Relaxed structures from a DFT study of these cases, among others:
- a bilayer of GaSe-type GaInS2 (S-In-Ga-S from the bottom) on PtSe2 in AbC AbbA stacking; sites lettered from the bottom, anions in capitals, strained to a common lattice
- a bilayer of GaSe-type GaInS2 (S-In-Ga-S from the bottom) on PtSe2 in AbC BccB stacking; sites lettered from the bottom, anions in capitals, strained to a common lattice
- a bilayer of GaSe-type GaInS2 (S-In-Ga-S from the bottom) on PtSe2 midway between AbC AbbA and AbC BccB stacking; sites lettered from the bottom, anions in capitals, strained to a common lattice
- a bilayer of GaSe-type GaInS2 (S-In-Ga-S from the bottom) on PtSe2 in AbC CaaC stacking; sites lettered from the bottom, anions in capitals, strained to a common lattice
- a bilayer of GaSe-type GaInS2 (S-In-Ga-S from the bottom) on PtSe2 sliding from AbC AbbA to AbC BccB stacking; sites lettered from the bottom, anions in capitals, strained to a common lattice
- a bilayer of GaSe-type GaInS2 (S-In-Ga-S from the bottom) on PtSe2 with its upper layer shifted 1/6 of the cell's long diagonal from AbC CaaC stacking; sites lettered from the bottom, anions in capitals, strained to a common lattice
- a bilayer of GaSe-type GaInS2 (S-In-Ga-S from the bottom) on PtSe2 with its upper layer shifted 5/12 of the cell's long diagonal from AbC CaaC stacking; sites lettered from the bottom, anions in capitals, strained to a common lattice
- a bilayer of GaSe-type GaInS2 (S-In-Ga-S from the bottom) on PtSe2 with its upper layer shifted 7/12 of the cell's long diagonal from AbC CaaC stacking; sites lettered from the bottom, anions in capitals, strained to a common lattice

They can include metastable forms, forms that only their symmetry keeps from distorting, and reference structures, such as a clean host or a free molecule. Many lattices were held, and may come from another functional.

A free-standing sheet (1 Pt and 2 Se atoms), relaxed in r2SCAN+rVV10:
3
Lattice="3.2026 -1.849 0 3.2026 1.849 0 0 0 17" pbc="T T F"
Se 0 0 7.179
Pt 2.135 0 8.5
Se 4.27 0 9.821

A free-standing sheet (1 Ga, 1 In and 2 S atoms), relaxed in r2SCAN+rVV10:
4
Lattice="3.2026 -1.849 0 3.2026 1.849 0 0 0 19" pbc="T T F"
S 0 0 7.042
Ga 2.135 0 8.07
In 2.135 0 10.688
S 0 0 11.959

A free-standing sheet (1 Ga, 1 In, 1 Pt, 2 S and 2 Se atoms), relaxed in r2SCAN+rVV10:
7
Lattice="3.2026 -1.849 0 3.2026 1.849 0 0 0 25" pbc="T T F"
Se 0 0 6.83
Pt 2.135 0 8.151
Se 4.27 0 9.472
S 4.27 0 13.234
In 0 0 14.507
Ga 0 0 17.126
S 4.27 0 18.154

A free-standing sheet (1 Ga, 1 In, 1 Pt, 2 S and 2 Se atoms), relaxed in r2SCAN+rVV10 with the layers' lateral shift held:
7
Lattice="3.2026 -1.849 0 3.2026 1.849 0 0 0 25" pbc="T T F"
Se 0.001 0 6.972
Pt 2.137 0 8.294
Se 4.267 0 9.614
S 5.353 0 13.108
In 1.079 0 14.381
Ga 1.054 0 17
S 5.324 0 18.027

A free-standing sheet (1 Ga, 1 In, 1 Pt, 2 S and 2 Se atoms), relaxed in r2SCAN+rVV10:
7
Lattice="3.2026 -1.849 0 3.2026 1.849 0 0 0 25" pbc="T T F"
Se 0 0 7.183
Pt 2.135 0 8.507
Se 4.27 0 9.823
S 0 0 12.884
In 2.135 0 14.156
Ga 2.135 0 16.775
S 0 0 17.802

A free-standing sheet (1 Ga, 1 In, 1 Pt, 2 S and 2 Se atoms), relaxed in r2SCAN+rVV10 with the layers' lateral shift held:
7
Lattice="3.2026 -1.849 0 3.2026 1.849 0 0 0 25" pbc="T T F"
Se 0 0 7.139
Pt 2.134 0 8.463
Se 4.272 0 9.78
S 0.527 0 12.934
In 2.665 0 14.206
Ga 2.674 0 16.826
S 0.539 0 17.853

A free-standing sheet (1 Ga, 1 In, 1 Pt, 2 S and 2 Se atoms), relaxed in r2SCAN+rVV10 with the layers' lateral shift held:
7
Lattice="3.2026 -1.849 0 3.2026 1.849 0 0 0 25" pbc="T T F"
Se 0 0 7.104
Pt 2.134 0 8.427
Se 4.271 0 9.745
S 1.069 0 12.966
In 3.206 0 14.238
Ga 3.2 0 16.858
S 1.065 0 17.885

A free-standing sheet (1 Ga, 1 In, 1 Pt, 2 S and 2 Se atoms), relaxed in r2SCAN+rVV10 with the layers' lateral shift held:
7
Lattice="3.2026 -1.849 0 3.2026 1.849 0 0 0 25" pbc="T T F"
Se 0.001 0 7.124
Pt 2.135 0 8.447
Se 4.27 0 9.765
S 1.61 0 12.945
In 3.745 0 14.218
Ga 3.728 0 16.837
S 1.593 0 17.864

A free-standing sheet (1 Ga, 1 In, 1 Pt, 2 S and 2 Se atoms), relaxed in r2SCAN+rVV10:
7
Lattice="3.2026 -1.849 0 3.2026 1.849 0 0 0 25" pbc="T T F"
Se 0 0 7.145
Pt 2.135 0 8.467
Se 4.27 0 9.786
S 2.135 0 12.912
In 4.27 0 14.185
Ga 4.27 0 16.804
S 2.135 0 17.832

A free-standing sheet (1 Ga, 1 In, 1 Pt, 2 S and 2 Se atoms), relaxed in r2SCAN+rVV10 with the layers' lateral shift held:
7
Lattice="3.2026 -1.849 0 3.2026 1.849 0 0 0 25" pbc="T T F"
Se 6.404 0 6.974
Pt 2.134 0 8.295
Se 4.272 0 9.615
S 3.186 0 13.106
In 5.324 0 14.38
Ga 5.353 0 16.999
S 3.218 0 18.026

A free-standing sheet (1 Ga, 1 In and 2 S atoms), relaxed in rev-vdW-DF2:
4
Lattice="3.2243 -1.8616 0 3.2243 1.8616 0 0 0 19" pbc="T T F"
S 0 0 7.019
Ga 2.15 0 8.064
In 2.15 0 10.697
S 0 0 11.982

A free-standing sheet (1 Ga, 1 In, 1 Pt, 2 S and 2 Se atoms), relaxed in rev-vdW-DF2:
7
Lattice="3.2243 -1.8616 0 3.2243 1.8616 0 0 0 25" pbc="T T F"
Se 0 0 6.863
Pt 2.15 0 8.188
Se 4.299 0 9.514
S 4.299 0 13.169
In 0 0 14.458
Ga 0 0 17.092
S 4.299 0 18.136

A free-standing sheet (1 Ga, 1 In, 1 Pt, 2 S and 2 Se atoms), relaxed in rev-vdW-DF2 with the layers' lateral shift held:
7
Lattice="3.2243 -1.8616 0 3.2243 1.8616 0 0 0 25" pbc="T T F"
Se 0.001 0 7.008
Pt 2.151 0 8.335
Se 4.296 0 9.658
S 5.391 0 13.038
In 1.087 0 14.329
Ga 1.06 0 16.963
S 5.359 0 18.008

A free-standing sheet (1 Ga, 1 In, 1 Pt, 2 S and 2 Se atoms), relaxed in rev-vdW-DF2:
7
Lattice="3.2243 -1.8616 0 3.2243 1.8616 0 0 0 25" pbc="T T F"
Se 0 0 7.247
Pt 2.15 0 8.577
Se 4.299 0 9.894
S 0 0 12.792
In 2.15 0 14.081
Ga 2.15 0 16.718
S 0 0 17.761

A free-standing sheet (1 Ga, 1 In, 1 Pt, 2 S and 2 Se atoms), relaxed in rev-vdW-DF2 with the layers' lateral shift held:
7
Lattice="3.2243 -1.8616 0 3.2243 1.8616 0 0 0 25" pbc="T T F"
Se -0.001 0 7.194
Pt 2.148 0 8.524
Se 4.301 0 9.843
S 0.527 0 12.849
In 2.681 0 14.139
Ga 2.695 0 16.775
S 0.546 0 17.818

A free-standing sheet (1 Ga, 1 In, 1 Pt, 2 S and 2 Se atoms), relaxed in rev-vdW-DF2 with the layers' lateral shift held:
7
Lattice="3.2243 -1.8616 0 3.2243 1.8616 0 0 0 25" pbc="T T F"
Se 0 0 7.143
Pt 2.148 0 8.471
Se 4.3 0 9.792
S 1.074 0 12.893
In 3.227 0 14.184
Ga 3.224 0 16.819
S 1.074 0 17.863

A free-standing sheet (1 Ga, 1 In, 1 Pt, 2 S and 2 Se atoms), relaxed in rev-vdW-DF2 with the layers' lateral shift held:
7
Lattice="3.2243 -1.8616 0 3.2243 1.8616 0 0 0 25" pbc="T T F"
Se 0.001 0 7.148
Pt 2.149 0 8.475
Se 4.299 0 9.798
S 1.619 0 12.883
In 3.769 0 14.174
Ga 3.755 0 16.81
S 1.605 0 17.854

A free-standing sheet (1 Ga, 1 In, 1 Pt, 2 S and 2 Se atoms), relaxed in rev-vdW-DF2:
7
Lattice="3.2243 -1.8616 0 3.2243 1.8616 0 0 0 25" pbc="T T F"
Se 0 0 7.162
Pt 2.15 0 8.49
Se 4.299 0 9.813
S 2.15 0 12.854
In 4.299 0 14.145
Ga 4.299 0 16.781
S 2.15 0 17.825

A free-standing sheet (1 Ga, 1 In, 1 Pt, 2 S and 2 Se atoms), relaxed in rev-vdW-DF2 with the layers' lateral shift held:
7
Lattice="3.2243 -1.8616 0 3.2243 1.8616 0 0 0 25" pbc="T T F"
Se 6.447 0 7.005
Pt 2.148 0 8.331
Se 4.302 0 9.655
S 3.206 0 13.041
In 5.36 0 14.331
Ga 5.39 0 16.966
S 3.24 0 18.01

A free-standing sheet (1 Ga, 1 In, 1 Pt, 2 S and 2 Se atoms), relaxed in optB86b-vdW:
7
Lattice="3.2187 -1.8583 0 3.2187 1.8583 0 0 0 25" pbc="T T F"
Se 0 0 6.861
Pt 2.146 0 8.189
Se 4.292 0 9.517
S 4.292 0 13.17
In 0 0 14.464
Ga 0 0 17.093
S 4.292 0 18.138

A free-standing sheet (1 Ga, 1 In, 1 Pt, 2 S and 2 Se atoms), relaxed in optB86b-vdW with the layers' lateral shift held:
7
Lattice="3.2187 -1.8583 0 3.2187 1.8583 0 0 0 25" pbc="T T F"
Se 0.001 0 7.004
Pt 2.148 0 8.333
Se 4.288 0 9.66
S 5.382 0 13.043
In 1.086 0 14.336
Ga 1.058 0 16.966
S 5.349 0 18.011

A free-standing sheet (1 Ga, 1 In, 1 Pt, 2 S and 2 Se atoms), relaxed in optB86b-vdW:
7
Lattice="3.2187 -1.8583 0 3.2187 1.8583 0 0 0 25" pbc="T T F"
Se 0 0 7.236
Pt 2.146 0 8.569
Se 4.292 0 9.889
S 0 0 12.802
In 2.146 0 14.094
Ga 2.146 0 16.725
S 0 0 17.77

A free-standing sheet (1 Ga, 1 In, 1 Pt, 2 S and 2 Se atoms), relaxed in optB86b-vdW with the layers' lateral shift held:
7
Lattice="3.2187 -1.8583 0 3.2187 1.8583 0 0 0 25" pbc="T T F"
Se -0.001 0 7.186
Pt 2.144 0 8.518
Se 4.294 0 9.84
S 0.527 0 12.857
In 2.677 0 14.149
Ga 2.69 0 16.78
S 0.544 0 17.825

A free-standing sheet (1 Ga, 1 In, 1 Pt, 2 S and 2 Se atoms), relaxed in optB86b-vdW with the layers' lateral shift held:
7
Lattice="3.2187 -1.8583 0 3.2187 1.8583 0 0 0 25" pbc="T T F"
Se 0 0 7.137
Pt 2.145 0 8.467
Se 4.293 0 9.791
S 1.072 0 12.899
In 3.221 0 14.192
Ga 3.218 0 16.823
S 1.072 0 17.869

A free-standing sheet (1 Ga, 1 In, 1 Pt, 2 S and 2 Se atoms), relaxed in optB86b-vdW with the layers' lateral shift held:
7
Lattice="3.2187 -1.8583 0 3.2187 1.8583 0 0 0 25" pbc="T T F"
Se 0.001 0 7.144
Pt 2.146 0 8.474
Se 4.291 0 9.799
S 1.616 0 12.888
In 3.762 0 14.182
Ga 3.748 0 16.812
S 1.602 0 17.857

A free-standing sheet (1 Ga, 1 In, 1 Pt, 2 S and 2 Se atoms), relaxed in optB86b-vdW:
7
Lattice="3.2187 -1.8583 0 3.2187 1.8583 0 0 0 25" pbc="T T F"
Se 0 0 7.16
Pt 2.146 0 8.489
Se 4.292 0 9.815
S 2.146 0 12.858
In 4.292 0 14.152
Ga 4.292 0 16.782
S 2.146 0 17.828

A free-standing sheet (1 Ga, 1 In, 1 Pt, 2 S and 2 Se atoms), relaxed in optB86b-vdW with the layers' lateral shift held:
7
Lattice="3.2187 -1.8583 0 3.2187 1.8583 0 0 0 25" pbc="T T F"
Se 6.436 0 7.002
Pt 2.145 0 8.33
Se 4.294 0 9.657
S 3.2 0 13.044
In 5.35 0 14.338
Ga 5.381 0 16.967
S 3.235 0 18.013

A free-standing sheet (1 Pt and 2 Se atoms), relaxed in LDA:
3
Lattice="3.1778 -1.8347 0 3.1778 1.8347 0 0 0 17" pbc="T T F"
Se 0 0 7.199
Pt 2.119 0 8.5
Se 4.237 0 9.801

A free-standing sheet (1 Ga, 1 In, 1 Pt, 2 S and 2 Se atoms), relaxed in LDA:
7
Lattice="3.1778 -1.8347 0 3.1778 1.8347 0 0 0 25" pbc="T T F"
Se 0 0 6.961
Pt 2.119 0 8.262
Se 4.237 0 9.563
S 4.237 0 13.169
In 0 0 14.44
Ga 0 0 17.023
S 4.237 0 18.046

A free-standing sheet (1 Ga, 1 In, 1 Pt, 2 S and 2 Se atoms), relaxed in LDA with the layers' lateral shift held:
7
Lattice="3.1778 -1.8347 0 3.1778 1.8347 0 0 0 25" pbc="T T F"
Se 0 0 7.112
Pt 2.12 0 8.415
Se 4.235 0 9.715
S 5.306 0 13.035
In 1.066 0 14.306
Ga 1.051 0 16.889
S 5.288 0 17.912

A free-standing sheet (1 Ga, 1 In, 1 Pt, 2 S and 2 Se atoms), relaxed in LDA:
7
Lattice="3.1778 -1.8347 0 3.1778 1.8347 0 0 0 25" pbc="T T F"
Se 0 0 7.424
Pt 2.119 0 8.732
Se 4.237 0 10.026
S 0 0 12.734
In 2.119 0 14.005
Ga 2.119 0 16.591
S 0 0 17.612

A free-standing sheet (1 Ga, 1 In, 1 Pt, 2 S and 2 Se atoms), relaxed in LDA with the layers' lateral shift held:
7
Lattice="3.1778 -1.8347 0 3.1778 1.8347 0 0 0 25" pbc="T T F"
Se 0 0 7.345
Pt 2.117 0 8.651
Se 4.239 0 9.947
S 0.52 0 12.811
In 2.643 0 14.082
Ga 2.655 0 16.667
S 0.537 0 17.689

A free-standing sheet (1 Ga, 1 In, 1 Pt, 2 S and 2 Se atoms), relaxed in LDA with the layers' lateral shift held:
7
Lattice="3.1778 -1.8347 0 3.1778 1.8347 0 0 0 25" pbc="T T F"
Se 0 0 7.278
Pt 2.117 0 8.582
Se 4.238 0 9.881
S 1.059 0 12.867
In 3.181 0 14.139
Ga 3.176 0 16.723
S 1.058 0 17.746

A free-standing sheet (1 Ga, 1 In, 1 Pt, 2 S and 2 Se atoms), relaxed in LDA with the layers' lateral shift held:
7
Lattice="3.1778 -1.8347 0 3.1778 1.8347 0 0 0 25" pbc="T T F"
Se 0 0 7.285
Pt 2.118 0 8.589
Se 4.237 0 9.889
S 1.595 0 12.856
In 3.714 0 14.128
Ga 3.701 0 16.712
S 1.582 0 17.735

A free-standing sheet (1 Ga, 1 In, 1 Pt, 2 S and 2 Se atoms), relaxed in LDA:
7
Lattice="3.1778 -1.8347 0 3.1778 1.8347 0 0 0 25" pbc="T T F"
Se 0 0 7.301
Pt 2.119 0 8.605
Se 4.237 0 9.905
S 2.119 0 12.826
In 4.237 0 14.099
Ga 4.237 0 16.683
S 2.119 0 17.706

A free-standing sheet (1 Ga, 1 In, 1 Pt, 2 S and 2 Se atoms), relaxed in LDA with the layers' lateral shift held:
7
Lattice="3.1778 -1.8347 0 3.1778 1.8347 0 0 0 25" pbc="T T F"
Se 0 0 7.112
Pt 2.117 0 8.414
Se 4.239 0 9.715
S 3.166 0 13.035
In 5.287 0 14.306
Ga 5.307 0 16.89
S 3.189 0 17.913

A free-standing sheet (1 Ga, 1 In, 1 Pt, 2 S and 2 Se atoms), relaxed in r2SCAN+rVV10 with the layers' lateral shift held:
7
Lattice="3.2026 -1.849 0 3.2026 1.849 0 0 0 25" pbc="T T F"
Se 3.203 1.847 7.046
Pt 2.134 -0.002 8.368
Se 4.271 0.003 9.688
S 1.069 0.443 13.018
In 3.205 0.447 14.291
Ga 3.2 0.479 16.911
S 1.065 0.479 17.938
